DFT results

monoclinic hafnium(IV) oxide, Mg at an interstitial site (Mgᵢ), ground-state configuration along the migration path; r²SCAN (remark: a rival form or path lies close; not checked against measurements); lowest principal value of the elastic dipole (positive if it expands the crystal) (charge +2, Fermi level at the valence band top): -1.8 eV; middle principal value of the elastic dipole (positive if it expands the crystal) (charge +2, Fermi level at the valence band top): 9.7 eV; highest principal value of the elastic dipole (positive if it expands the crystal) (charge +2, Fermi level at the valence band top): 17.6 eV
alpha-Al2O3 (space group R-3c), N on O's site next to a vacancy of Al, in its lowest form at each charge; HSE06 (remark: the supercell may bias an open shell's anisotropy; not checked against measurements); lowest principal value of the elastic dipole (positive if it expands the crystal) (charge -3, Fermi level at the valence band top): 2.1 eV; middle principal value of the elastic dipole (positive if it expands the crystal) (charge -3, Fermi level at the valence band top): 20.5 eV; highest principal value of the elastic dipole (positive if it expands the crystal) (charge -3, Fermi level at the valence band top): 22.4 eV